[PBEsol] LaYAl2O6 (R-3, No. 148), (2+2) SL: volume = 10 Å³ per atom
[LDA] FeCo2BSn (P4/mmm, No. 123) (remark: doubtful): volume = 11 Å³ per atom
[PBE] TiWAl2Co2 (Imm2, No. 44), (1+1) SL: volume = 13 Å³ per atom
[PBE+D3(BJ)] WMoSe2S2 (P3m1, No. 156), (2+2) SL: volume = 19 Å³ per atom
[AM05] AgAuO (Cmme, No. 67) (remark: doubtful: it relaxed to a cell whose proportions differ from the given one's by over 8%): volume = 17 Å³ per atom
[PBE] Ga4Sb3As (Cm, No. 8): volume = 28 Å³ per atom
[PET-OMAD-S (machine-learned potential)] AgPt (P4/mmm, No. 123), (1+1) SL: volume = 16 Å³ per atom
[BLYP] KNaTaNbO6 (R3, No. 146), (1+1) SL: volume = 13 Å³ per atom
[PBEsol] Ag4CoCuSn2 (Pm, No. 6), (1+1) SL: volume = 17 Å³ per atom
[Stillinger-Weber (force field)] CdHgZnSe3 (P3m1, No. 156): volume = 26 Å³ per atom
[LDA] ScInGa2O6 (P-3m1), 1 + 1 superlattice: volume = 11 Å³ per atom
[vdW-DF-C09] Li2TaNbO6 (R3, No. 146), (1+1) SL: volume = 11 Å³ per atom